First-principles data

Formula & Symmetry & System & Method & Formation energy [eV] \\
\hline
rhombohedral Sn$_3$Se$_4$ & R$\bar{3}$m & neutral tin vacancy (V$_{Sn}$) (site 1 of 2), 28-atom host supercell, Se-rich regime & r2SCAN+rVV10 & -0.43 \\